1. In<sub>3</sub>P<sub>2</sub>As in C222, no. 21: GFN1-xTB (tight binding) Θ<sub>D</sub> (elastic) 228.2 K
2. Ru<sub>2</sub>HfSi in P4/mmm, no. 123: PET-OMAD-S (machine-learned potential) Θ<sub>D</sub> (elastic) 447.1 K
3. SrGeSb<sub>2</sub>O<sub>8</sub> in C2/m, no. 12: PBEsol Θ<sub>D</sub> (elastic) 333.3 K
4. CSi<sub>9</sub> in Imm2, no. 44: PET-OMAD-S (machine-learned potential) Θ<sub>D</sub> (elastic) 621.4 K
5. LaCaAuAg in F-43m: PBEsol Θ<sub>D</sub> (elastic) 190.5 K
6. RhZn<sub>2</sub>Ga in P4/mmm, no. 123: PBEsol Θ<sub>D</sub> (elastic) 334.7 K
7. Ta<sub>2</sub>NbAsP<sub>2</sub> in Amm2, no. 38: PBEsol Θ<sub>D</sub> (elastic) 458.5 K
8. B<sub>4</sub>PAsSb<sub>2</sub> in Amm2, no. 38: PET-MAD-S 1.6+D3(BJ) (machine-learned potential) Θ<sub>D</sub> (elastic) 590.2 K
9. Mg<sub>2</sub>PbZnSe<sub>4</sub> in I-42m, no. 121: LDA Θ<sub>D</sub> (elastic) 114.0 K
10. RhGeO<sub>4</sub> in Cmmm, no. 65: PBEsol Θ<sub>D</sub> (elastic) 626.2 K
11. MgY<sub>2</sub>Ag in P4/mmm, no. 123: HSE06 Θ<sub>D</sub> (elastic) 271.4 K
12. Sc<sub>2</sub>TaNbO<sub>8</sub> in P-1, no. 2: SevenNet-0+D3(BJ) (machine-learned potential) Θ<sub>D</sub> (elastic) 553.5 K
13. MgHg<sub>2</sub>Zn<sub>2</sub>S<sub>5</sub> in R3m, no. 160: PBEsol Θ<sub>D</sub> (elastic) 232.8 K
14. Mn<sub>2</sub>OsSi in F-43m, no. 216: PBEsol (remark: not the ground state) Θ<sub>D</sub> (elastic) 502.2 K
15. TaPd2Pt in P4/mmm: LDA Θ<sub>D</sub> (elastic) 303.7 K
16. AgAuPbO<sub>2</sub> in C2/c, no. 15: PBEsol Θ<sub>D</sub> (elastic) 154.5 K
17. InAl5N6 in P31m: r2SCAN Θ<sub>D</sub> (elastic) 788.5 K
18. Lu2SbTe in P4/mmm: r2SCAN Θ<sub>D</sub> (elastic) 231.1 K
19. Zr<sub>2</sub>SbS in R3m, no. 160: PBEsol Θ<sub>D</sub> (elastic) 373.9 K
20. TaW<sub>3</sub>Si<sub>8</sub> in Pmmm, no. 47: PBEsol Θ<sub>D</sub> (elastic) 587.4 K
21. Sc4AsSbBi2 in P2/m: PBEsol Θ<sub>D</sub> (elastic) 268.2 K
22. Sc<sub>4</sub>YN<sub>5</sub> in I4/m, no. 87: r2SCAN Θ<sub>D</sub> (elastic) 823.2 K
23. Hf<sub>2</sub>Sn in Cmmm, no. 65: PBEsol Θ<sub>D</sub> (elastic) 250.8 K
24. Ca<sub>2</sub>LaNbO<sub>6</sub> in R-3, no. 148: PBEsol Θ<sub>D</sub> (elastic) 493.3 K